DFT results

orthorhombic Cu₃Pt₂Co (Pmmm, No. 47) (+1.5% biaxial strain in the (001) plane) was studied in WC, where its net magnetization equals 0.40 μB per atom.

tetragonal GaAlCo₆ (P4/mmm, No. 123) was studied in DFT-PBEsol, where its net magnetization equals 0.90 μB per atom.

Within DFT-HSE06, rhombohedral MoV₂CrO₆ (R3, No. 146) (-2.4% biaxial strain in the (0001) plane) (remark: doubtful) is found to have a net magnetization of 0.00 μB per atom.

trigonal V₂TiSSe₅ (P3m1, No. 156) was studied in SCAN+rVV10, where its net magnetization equals 0.23 μB per atom.

Within DFT (LDA), tetragonal Pd₉MnTa₂ (P4/mmm, No. 123) is found to have a net magnetization of 0.41 μB per atom.

Within rVV10, triclinic C₆H₆Cl₆FeO₉Ru₂ (P1̄, No. 2) is found to have a net magnetization of 0.13 μB per atom.

Within AM05, monoclinic V₂ZrTe₄ (C2/m, No. 12) is found to have a net magnetization of 0.00 μB per atom.

Within rev-vdW-DF2+U+SOC, MnNiSe2O8 (P-3m1) (remark: not the ground state) is found to have a net magnetization of 0.58 μB per atom.

beta-uranous-uranic oxide was studied in DFT-r2SCAN, where its net magnetization equals 0.18 μB per atom.

AmI3 (P63/m) was studied in DFT-r2SCAN, where its net magnetization equals 1.50 μB per atom.

trigonal NiFeSe (P3̄m1, No. 164) was studied in r2SCAN+D3(BJ)+SOC, where its net magnetization equals 1.16 μB per atom.

Within DFT-PBEsol, ThCr2Ge2 (I4/mmm) (at 7.5 GPa) is found to have a net magnetization of 0.00 μB per atom.

orthorhombic Al₃Cu₃Co₂ (Pmmm, No. 47) was studied in DFT (LDA), where its net magnetization equals 0.05 μB per atom.

Within DFT-PBEsol, CuAl2-type iron distannide (+4.5% shear strain between [100] and [001]) is found to have a net magnetization of 0.46 μB per atom.

Within DFT-PBEsol, hexagonal InZnCe (P6₃/mmc, No. 194) (+2.25% biaxial strain in the (11-20) plane) is found to have a net magnetization of 0.29 μB per atom.

Within DFT-r2SCAN, tetragonal EuFCl (P4/nmm, No. 129) (+2% uniaxial strain along [001], other dimensions held) is found to have a net magnetization of 2.33 μB per atom.

trigonal MnLaSbO₆ (P312, No. 149) (-1% biaxial strain in the (0001) plane) was studied in DFT-HSE06, where its net magnetization equals 0.33 μB per atom.

tetragonal MnCs₂F₅ (P4/mmm, No. 123) (+1.5% biaxial strain in the (001) plane) was studied in B1WC (remark: not the ground state), where its net magnetization equals 0.50 μB per atom.

Within DFT-PBEsol, hexagonal AlFeU (P6̄2m, No. 189) is found to have a net magnetization of 0.20 μB per atom.

orthorhombic NiPtCo₄Fe₄ (Amm2, No. 38) (at 5 GPa) was studied in DFT-PBEsol, where its net magnetization equals 1.68 μB per atom.

trigonal VBaNaF₆ (P312, No. 149) (+0.5% biaxial strain in the (0001) plane) was studied in r2SCAN+SOC, where its net magnetization equals 0.22 μB per atom.

rhombohedral CuMnS₂ (R3̄m, No. 166) (on the lattice of MnPdS2) was studied in MVS, where its net magnetization equals 0.79 μB per atom.

Within AM05, orthorhombic Mn₂N (dimanganese nitride) (Pnnm, No. 58) (+2% biaxial strain in the (001) plane) is found to have a net magnetization of 1.46 μB per atom.

tetragonal VHgC₄N₄S₄ (I4̄, No. 82) was studied in DFT-PBEsol, where its net magnetization equals 0.07 μB per atom.